the decomposition of adsorbed Al(acac) to adsorbed Al and adsorbed acac on the (321) surface of molybdenum (acac: acetylacetonate) was studied in harmonic transition-state theory on r2SCAN+rVV10//rev-vdW-DF2 (remark: the same calculation in rev-vdW-DF2 missed its lab check on barriers; the saddle has no imaginary mode on a rigid slab; DFT didn't follow the whole path), where its base-10 logarithm of the forward reaction rate constant in s⁻¹ at 200 °C equals 3.1, its base-10 logarithm of the forward reaction rate constant in s⁻¹ at 300 °C equals 4.7, its base-10 logarithm of the forward reaction rate constant in s⁻¹ at 400 °C equals 5.9 and its log10(k_rev/s⁻¹) at 300 °C, per site at unit coverages equals 3.4.
Within harmonic transition-state theory on rev-vdW-DF2, the reaction CHCHCO* + O* → CCHCO* + OH* on Ru(0001) (remark: this method missed its lab check on barriers) is found to have a common logarithm of the rate constant of the forward reaction in s⁻¹ per site, at 200 °C and unit coverages of -1.9, a common logarithm of the rate constant of the forward reaction in s⁻¹ per site, at 300 °C and unit coverages of 0.8, a common logarithm of the rate constant of the forward reaction in s⁻¹ per site, at 400 °C and unit coverages of 2.7 and a log10(k_rev/s⁻¹) at 300 °C, per site at unit coverages of 5.0.